First-principles data

Task: estimate the LDA result for CaCd₂ZnSe₄ [No. 160].
Answer: volume 27.4 Å³ per atom

Q: What does r2SCAN give for Zn₆Se₂TeS₃ [No. 1]?
A: The mean electron effective mass is 0.16 electron masses.

Task: estimate the r2SCAN+SOC result for VNi₂Si₂ [No. 139].
Answer: net magnetic moment 0.22 μB per atom

Q: What does r2SCAN give for NiAl₂ [No. 11]?
A: The density of states within about 0.2 eV of the Fermi level is 0.430 states/eV per atom, the Drude plasma energy (mean over directions) is 4.559 eV and the resistivity times mean free path, ρλ (mean over directions) is 12.65 10⁻¹⁶ Ω m².